Simulation summary

| Compound | Space group | Functional | Result |
|---|---|---|---|
| monoclinic Li₃NiCO₇P | P2₁/m, #11 | HSE06 | calculated direct gap E_g^dir 5.66 eV |
| tetragonal AgBaS₂ | P4/mmm, #123 | r2SCAN+rVV10 | Bader partial charge averaged over Ag sites 0.46 e; Bader partial charge averaged over Ba sites 1.50 e; Bader partial charge averaged over S sites -0.98 e |
| TmFe6Sn6 | P6/mmm | r2SCAN | bare intraband plasma frequency ħω_p 2.36 eV; minimum unscreened ħω_p over polarizations 2.19 eV; ħω of the lowest plasmon 15.80 eV; α_s (opaque sample) 46 %; fraction of daylight transmitted by a 10-nm-thick film 21 %; hyperbolic spectral bandwidth Δ(ħω) 0.00 eV |
| tetragonal thallium tetracyanoborate (TlBC₄N₄) | I4₁/a, #88 | r2SCAN | electric field gradient V_zz at C -4.85 ×10²¹ V/m²; asymmetry parameter of the electric field gradient at C 0.03; electric field gradient V_zz at N -8.63 ×10²¹ V/m²; asymmetry parameter of the electric field gradient at N 0.03; N NQCC (absolute value) 4.27 MHz; highest nuclear quadrupole resonance frequency of nitrogen 3.23 MHz |